DFT results

Crystal & Symmetry & Case & Functional & Remark & Formation enthalpy [eV atom⁻¹] \\
\hline
WMoSeTe3 & P3m1 & - & DFT (LDA) & doubtful: it includes the strain energy of another functional's geometry & -0.28 \\
Si2CO2 & I-4m2, #119 & - & DFT (LDA) & doubtful: it includes the strain energy of another functional's geometry & -1.79 \\
V2Se2Te & - & free-standing 2D crystal & DFT-PBE & doubtful: it includes the strain energy of another functional's geometry & -0.42 \\
GeBi2Ga2Te7 & P-3m1, #164 & - & DFT (LDA) & doubtful: it includes the strain energy of another functional's geometry & -0.10 \\
lutetium niobate & Cmmm, #65 & - & DFT-PBEsol & - & -3.12 \\
Sr2K5P3 & Fmmm, #69 & - & DFT (LDA) & - & -0.62 \\
HfMo2Cr & P2/m & - & SevenNet-0 (machine-learned potential) & doubtful: it relaxed to a cell whose proportions differ from the given one's by over 8% & 0.02 \\
TaMo3 & Cmmm & - & PET-OMAD-S (machine-learned potential) & - & -0.05 \\